DFT results

When the CaGeP2O8 (311) surface (#15) is calculated with r2SCAN+rVV10, the semilocal EA is 3.36 eV and the semilocal IP is 8.63 eV.